MACE-MPA-0 (machine-learned potential) predicts that the (100) facet of Pd₇In in #139 (5.9 Å film) has a surface energy of 1.47 J m⁻².

DFT (LDA) gives the point defect In_{Sn} in Ba₃LaSn₂O₉ in #164 (1 in 4) an electronic density of states near the Fermi level (within about 0.4 eV) of 0.701 states/eV per atom.

DFT (r2SCAN) gives ScAgGa in #194 a lattice constant a of 4.454 Å and a c of 6.434 Å.

DFT (PBEsol) gives Ag3AuIn8 in Ibam an electronic density of states near the Fermi level (within about 0.4 eV) of 0.358 states/eV per atom.